DFT results

| Formula | Space group | Theory | Mean distance from the Na site to its 4 nearest neighbours [Å] |
|---|---|---|---|
| NaGaSTe | Cc | DFT-PBEsol | 2.970 |